Calculated properties

| Formula | Space group | System | Theory | Remark | Result |
|---|---|---|---|---|---|
| β-Ga2O3 | C2/m | N on O's site next to a vacancy of O, on the O site with 4 Ga neighbours at a mean 2.01 Å and the O site with 4 Ga neighbours at a mean 2.01 Å, net spin 1 μB at charge +2 and 0 μB at charge +1, in a metastable form at charge +2 | HSE06 hybrid DFT | the host also self-traps holes; such energies were too low in their lab check | vertical photoionization energy (hole release from charge +2) 2.63 eV |
| wurtzite BeO | P63mc | interstitial H, net spin 0 μB at charge +1 and 1 μB at charge 0, in a metastable form at charge +1 | r2SCAN meta-GGA | one charge is never the lowest (negative U); such energies were too low in their lab check | vertical photoionization energy (electron release from charge 0) 7.43 eV; vertical emission energy if radiative (hole capture at charge 0) 1.13 eV |
| monoclinic HfO2 | P21/c | Lu on Hf's site next to a vacancy of O, on the O site with 3 Hf neighbours at a mean 2.08 Å, net spin 0 μB at charge -1 and 1 μB at charge -2 | HSE06 hybrid DFT | the pair isn't bound at some charges; such energies were too low in their lab check | vertical photoionization energy (electron release from charge -2) 0.93 eV |
| cubic Y₂O₃ | Ia3̄, no. 206 | Hf at the Y position (HfY), Y site surrounded by 6 O atoms averaging 2.28 Å away, m_tot(q = 0) = 1 μB, m_tot(q = -1) = 0 μB, q = -1 not in its ground-state configuration | r2SCAN meta-GGA | a lower electronic state was found; one charge would lose its carrier to a band; such energies were too low in their lab check | vertical photoionization energy (electron release from charge -1) 0.60 eV |
| bixbyite In2O3 | Ia-3 | N on O's site, net spin 1 μB at charge +2 and 0 μB at charge +1 | DD-r²SCAN | one charge is never the lowest (negative U); such values missed their lab check | vertical photoionization energy (electron release from charge +1) 2.75 eV |
| zinc blende GaP | F4̄3m, no. 216 | vacant P site (VP), total magnetization (μB): 0 for q = -1, 1 for q = -2 | DD-r²SCAN | one charge is never the lowest (negative U); such values missed their lab check | vertical photoionization energy (electron release from charge -2) 0.61 eV; vertical emission energy if radiative (hole capture at charge -2) 1.75 eV; vertical photoionization energy (hole release from charge -1) 2.33 eV |
| ordered Hf₀.₅Zr₀.₅O₂ | Pc, no. 7 | Sr at the Hf position (SrHf), total magnetization (μB): 1 for q = +1, 0 for q = 0 | HSE06 hybrid DFT | the same atoms are lower as another defect; the host also self-traps holes; such energies were too low in their lab check | vertical photoionization energy (hole release from charge +1) 2.19 eV |
| hexagonal La2O3 | P-3m1 | Ti on La's site, net spin 1 μB at charge +2 and 0 μB at charge +1 | HISS | the host also self-traps holes; such values missed their lab check | vertical photoionization energy (hole release from charge +2) 2.36 eV |
| anatase TiO₂ | - | Sc at the Ti position (ScTi), total magnetization (μB): 0 for q = +1, 1 for q = 0 | r2SCAN meta-GGA | the same atoms are lower as another defect; the spin is unsure; may be a broken-symmetry spin state; the host also self-traps holes; such energies were too low in their lab check | vertical photoionization energy (hole release from charge +1) 1.01 eV |
| rhombohedral LaAlO₃ | - | Ti at the Al position (TiAl), total magnetization (μB): 0 for q = +1, 1 for q = 0 | r2SCAN meta-GGA | such energies were too low in their lab check | vertical photoionization energy (electron release from charge 0) 1.78 eV; vertical emission energy if radiative (hole capture at charge 0) 2.61 eV; vertical photoionization energy (hole release from charge +1) 4.39 eV |
| diamond cubic Si | - | S-Sb pair (SSi–SbSi), total magnetization (μB): 0 for q = +1, 1 for q = 0 | r2SCAN meta-GGA | it has rearranged away from the named sites; depends on the cell's size; such energies were too low in their lab check | vertical photoionization energy (electron release from charge 0) 0.08 eV; vertical emission energy if radiative (hole capture at charge 0) 0.69 eV; vertical photoionization energy (hole release from charge +1) 0.74 eV |
| zinc blende ZnSe | F4̄3m, no. 216 | vacant Se site (VSe), total magnetization (μB): 0 for q = +2, 1 for q = +1 | HSE06 hybrid DFT | one charge is never the lowest (negative U); such energies were too low in their lab check | vertical photoionization energy (electron release from charge +1) 1.58 eV; vertical emission energy if radiative (hole capture at charge +1) 0.84 eV |